DFT results

| formula | space group | theory | net moment [μB/atom] |
|---|---|---|---|
| La2MnAlS6 | P2_1/c, #14 | r2SCAN | 0.0 |